First-principles data

CO on O-precovered Ru(0001) (13.8 O/nm²) (lateral cell area: 1.02 nm²) was studied in rev-vdW-DF2, where its shortest C–Ru bond length between adsorbate and surface equals 2.12 angstrom and its internal C-O bond length of the adsorbate equals 1.18 angstrom.